Calculated properties

According to transition-state theory on optB88-vdW//r2SCAN+rVV10, Mo(CO)6 adsorbed on a full inhibitor layer of 1-hexyne (bound by BuCCH → C6H9* + ½ H2; 5.4 per nm²), less one molecule per cell, on bare tungsten(110) (in-plane cell area 1.48 nm²) (remark: not checked against measurements; its electronic state is in doubt; with estimated vibrations) has a molecular desorption activation energy from the local Arrhenius slope at 250 °C of 0.49 eV, a log10 of the first-order rate constant for molecular desorption in s⁻¹ at 150 °C of 10.5, a log10 of the first-order rate constant for molecular desorption in s⁻¹ at 250 °C of 11.7 and a log10 of the first-order rate constant for molecular desorption in s⁻¹ at 350 °C of 12.4.